{"formula": "Ag3Pt", "sg": "Pm-3m", "xc": "DFT (LDA)", "ΔE_f [eV atom⁻¹]": 0.02}
{"formula": "Ga2AlP3", "sg": "P3m1", "case": "neutral P vacancy (site 4 of 6), 36-atom cell, from the pure elements", "xc": "DFT-PBEsol", "formation energy [eV]": 3.33}
{"formula": "Sr3Hf2TaO9", "sg": "P4/mmm", "case": "Cl_O center (site 2 of 4), 1 out of 18", "xc": "vdW-DF-cx", "remark": "doubtful: it includes the strain energy of another functional's geometry", "substitution energy [eV]": 4.95}
{"formula": "PdAu", "sg": "R-3m", "case": "(11-20) surface, 7.0-Å-thick slab", "xc": "PET-OMAD-S (machine-learned potential)", "E_surf [J m⁻²]": 1.60}